Simulation summary

Calculations on YCoPdSi2 in No. 119 with r²SCAN yield a volume of 16.0 Å³/atom. With r²SCAN, we obtain for Ba3Pd8Bi in R3m a volume of 21.3 Å³/atom. With r²SCAN, we obtain for ScRh3As2 in C2/m a volume of 16.0 Å³/atom. With r²SCAN, we obtain for LiBaNpF8 in No. 82 a volume of 15.7 Å³/atom.